Simulation summary

formula, space group, theory, ΔE_mix vs. R-3m CuGaS2 and R-3m CuAlS2 [meV per atom]
Cu3Al2GaS6, C2/m, LDA+U, 1.398